Simulation summary

crystal  space group  system  theory  ionization potential [eV]
cuprite-type Ag2O  -  (111) slab, 8.1 Å film  r2SCAN  5.2
SiGe  C2/c  (001) surface, 11.1 Å film, hydrogen-capped  PBE  4.8
ordered GaP0.2As0.8  R3m, #160  (11-20) slab, 6.0 Å film  r²SCAN+D3(BJ)-ATM  5.3
Cd2P3I  C2/c, #15  (001) slab, 3.7 Å film  PBE+D3(BJ)  4.9